Computed values

Formula	Space group	Method	Other spins edge below the valence band top [eV]	Other spins edge above the conduction band bottom [eV]
Cl₆LiNaNb	P-31c, #163	r²SCAN+rVV10	2.49	0.45